{"formula": "NaAgGa2S4", "sg": "C2/m, no. 12", "case": "at 1 gigapascals", "xc": "PBEsol", "electron effective mass [electron masses]": 0.41}
{"formula": "Li4PCl", "sg": "R-3m", "xc": "PBEsol", "electron effective mass [electron masses]": 0.31}
{"formula": "ZnGeO2", "sg": "Cmc21, no. 36", "xc": "PBEsol", "electron effective mass [electron masses]": 0.33}
{"formula": "Ge2HfTiO6", "sg": "P4/mmm", "xc": "PBEsol", "electron effective mass [electron masses]": 0.25}
{"formula": "hafnium germanate", "sg": "P-4m2, no. 115", "xc": "revPBE", "electron effective mass [electron masses]": 0.26}
{"formula": "ordered W0.5Mo0.5O3", "sg": "P21/m, no. 11", "case": "+0.75% biaxial strain parallel to (001)", "xc": "LDA", "electron effective mass [electron masses]": 0.54}
{"formula": "ordered InAl0.5Ga0.5O3", "sg": "Cm, no. 8", "case": "(001) biaxial strain, ε∥ = +1.5%, ε⊥ = 0", "xc": "PBEsol", "electron effective mass [electron masses]": 0.24}
{"formula": "Ga2AlN3", "sg": "P3m1", "xc": "PBEsol", "electron effective mass [electron masses]": 0.20}